RPBE//rev-vdW-DF2 run on the reaction Mo(CH2CHCH2)Cp(CO)2* → Mo(CH2CCH2)Cp(CO)2* + H* on Mo(321) precovered with 6.6 CO per nm², 1.67 nm² cell (remark: the barrier may be far too high, as the path may not begin at the reactant's lowest pose; any barrier to entering the layer is left out) finished: apparent activation barrier, referenced to the gas-phase reactant = 0.30 eV
r²SCAN+rVV10 run on bilayer of H-MoSeTe (Se-Mo-Te from the bottom) on H-MoSeTe (Te-Mo-Se from the bottom) in AbA BcB stacking, sites labeled bottom to top, uppercase for anions and lowercase for cations (remark: not checked against measurements) finished: transferred electron density Δn (bottom layer → top layer) = 2.16 ×10¹² cm⁻²
PBEsol on HSE06 geometries run on fully strained Al₀.₂₅Ga₀.₇₅N epilayer on GaN(0001), N vacancy (charge +3; 6.2 Å into the GaN from the interface at the N face (000-1) of GaN; nearest its centre are Ga at 2.4 Å, Ga at 2.4 Å and Ga at 2.4 Å) in a stack (remark: atoms' shifts narrowly missed their lab check; one small model of the interface; the alloy is an ordered stand-in) finished: mean defect-induced chemical shift of the gallium 2p binding energy (initial state, 3 atoms at 2.4 Å from the defect centre) = 1.92 eV, change in initial-state Ga 2p binding energy caused by the defect at one atom 2.5 Å from its centre = 1.71 eV, mean defect-induced initial-state ΔEB(N 1s) over 3 atoms 3.2 Å from the defect's centre (3rd highest of 3 groups there) = 1.16 eV, defect-caused initial-state shift of the N 1s binding energy averaged over the 8 atoms 3.2 Å from the defect's center that form the 2nd highest-valued of 3 sorts there = 1.28 eV, defect-induced N 1s core-level binding energy shift (initial-state approximation, single atom at 3.2 Å from the defect centre, highest-valued of 3 groups there) = 1.32 eV, change in initial-state Ga 2p binding energy caused by the defect at one atom 3.2 Å from its centre = 1.12 eV
r²SCAN+rVV10 run on polar Pca2₁ Hf₀.₇₅Zr₀.₂₅O₂ containing Sc on 6.25% of cation sites together with compensating O-site vacancies on 1.56% of O sites, zero stress, single Hf₂₃Zr₇Sc₂O₆₃ SQS cell, homogeneous polarization switching with polar and spacer layers interchanged (remark: this method missed its lab check; another path to the same state is lower; real films switch at far lower fields) finished: intrinsic coercive field for forward switching, from the steepest slope of the energy path = 18.1 MV/cm, backward intrinsic coercive field (maximum-slope estimate from the switching path) = 16.4 MV/cm